Computed values

compound & space group & theory & volume [Å³/atom] \\
\hline
K$_{2}$PuI$_{4}$Cl$_{2}$ & No. 12 & r2SCAN+rVV10 & 37.9 \\
ScPd$_{3}$In$_{2}$ & No. 164 & r²SCAN & 17.4 \\
Fe$_{3}$NiRh$_{12}$ & No. 123 & r²SCAN & 13.4 \\
Fe3NbV2(PO4)6 & R3 & r2SCAN+U & 12.3 \\
MgPdAl3 & Pnma & r²SCAN & 17.6 \\
Ca$_{3}$Ag$_{2}$Sn$_{4}$ & No. 12 & r²SCAN & 26.5 \\
BaAuGa & No. 187 & r²SCAN & 28.3 \\
CaBi4 & C2/c & r2SCAN+rVV10 & 31.9 \\
Ti$_{5}$GaSi$_{2}$ & No. 140 & r²SCAN & 15.8 \\
Sr$_{3}$Mg$_{3}$Zn$_{8}$ & No. 71 & r²SCAN & 21.9 \\
ordered CaGa$_{1.5}$Al$_{0.5}$ & No. 69 & r²SCAN & 23.2 \\
NbS2 & P63mc & r2SCAN+rVV10 & 19.7 \\
ScHfNi$_{2}$Al$_{4}$ & No. 38 & r²SCAN & 15.5 \\
YCu$_{4}$Zn & No. 216 & r²SCAN & 14.5 \\
C$_{13}$H$_{12}$BrCl$_{2}$NO$_{5}$ & No. 2 & r2SCAN+rVV10 & 10.8 \\
Hf$_{6}$Pd$_{7}$Al$_{16}$ & No. 225 & r²SCAN & 16.1 \\